## Ir2ZrSi (001) surface (space group Cmcm), 3.4 Å film
v2-sregTM results
work function Φ: 4.30 eV